Calculated properties

crystal  space group  system  functional  remark  result
orthorhombic Y$_3$MoO$_7$ (yttrium molybdenum oxide)  #20  -  r2SCAN+U  the magnetic order is undecided  magnetic moment per atom 0.09 μ_B/atom
orthorhombic ZrSnO$_4$ (zirconium tin oxide)  #65  -  PBE0  -  calculated E$_g$ 4.71 eV
Lu3Os3Ga8Sb  Pm-3m  -  HSE06 hybrid DFT  -  calculated E$_g$ 0.00 eV
zinc-blende beryllium polonide  -  -  HSE06 hybrid DFT  -  calculated E$_g$ 2.21 eV
Sr3NiOs2O9  P-3m1  -  r2SCAN meta-GGA  -  D$_{calc}$ 7.65 g/cm³; energy above the convex hull of competing phases -35 meV/atom; cohesive energy 5.52 eV atom⁻¹
La5Mo2O12  C2  -  r2SCAN+U  -  heat of formation -3.28 eV atom⁻¹
orthorhombic Sr$_2$Na$_3$SbO$_6$  #70  -  PBE0  -  volume per atom 14.4 Å3/atom
tetragonal ZnBeSe$_2$ (zinc beryllium selenide)  #122  -  an optimally tuned hybrid with spin-orbit coupling  -  calculated E$_g$ 4.05 eV
BaSrMgP2  Cmc21  temperature: 300, mass of: Mg, mass: 65.4  Boltzmann equation in r2SCAN+rVV10, with Mg's mass set to 65.4  -  average lattice thermal conductivity at 300 K (BTE, r2SCAN) with the atomic mass of one element changed 2.91 W/mK; lattice thermal conductivity along the most conductive direction at 300 K (BTE, r2SCAN, atomic mass of one element changed) 3.71 W/mK; lattice thermal conductivity along the least conductive direction at 300 K (BTE, r2SCAN, one element's atomic mass modified) 2.28 W/mK; κ$_L$,max/κ$_L$,min at 300 K (r²SCAN, BTE, mass of one element modified) 1.63; mean phonon thermal conductivity of the isotopically pure crystal at 300 K from the Boltzmann transport equation in r2SCAN, with the mass of one element altered 2.93 W/mK; average frequency-normalised phonon broadening at 300 K from Boltzmann transport in r2SCAN with a modified mass for one element 1.81 %
orthorhombic Bi$_2$WO$_6$ (bismuth tungstate)  #41  -  the Bethe-Salpeter equation for an X-ray absorption spectrum (on r2SCAN's bands)  at one of O's 3 sites  BSE absorption cross-section at the first O K-edge peak 2.17 Mb
triclinic MgV$_4$O$_{10}$ (magnesium vanadium oxide)  #2  -  r2SCAN+U  -  largest atom-resolved magnetic moment 0.67 μ_B; magnetic polarization J 0.00 T; lowest energy among non-FM spin configurations, referenced to FM -5 meV per magnetic atom
(001) orthorhombic Nd-Rh-Cu compound NdRhCu surface  #62  -  r2SCAN meta-GGA  -  γ$_{surf}$ 1.34 J m⁻²
orthorhombic Ca$_2$BiF (calcium bismuth fluoride)  #63  (132) surface  r2SCAN meta-GGA  -  γ$_{surf}$ 0.56 J m⁻²
PtTl2  I4/mcm  -  r2SCAN meta-GGA  -  modulus of rigidity (G) 23 GPa; Young's modulus 63 GPa
orthorhombic As$_2$S$_5$ (arsenic pentasulfide)  #43  -  evGW0 from r2SCAN  -  minimum vertical QP gap in eigenvalue-only self-consistent GW with fixed W (evGW0) 3.92 eV
rhombohedral Sr$_3$Sc$_4$O$_9$ (strontium scandium oxide)  #146  (01-15) surface  r2SCAN meta-GGA  -  γ$_{surf}$ 1.28 J m⁻²